First-principles data

crystal; case; method; remark; intensity-weighted mean harmonic frequency [1/cm]; vibrational wavenumber in the harmonic approximation with hydrogen exchanged for deuterium [1/cm]
OH-terminated α-cristobalite SiO2(101) with 4.9 single Si-OH groups per nm²; "band of the O-H stretch of weakly hydrogen-bonded OH bonded to Si (the higher in wavenumber of 2 such; 2 modes per cell) at the reacting site before the step O-SiMe3* + WF6 → O-WF5* + SiMe3F (earlier: SiMe3(NMe2) binds at O-H and loses NMe2 as HNMe2), 1.6 nm² cell"; r2SCAN+rVV10; such values missed their lab check in r2SCAN+rVV10; 3751; 2732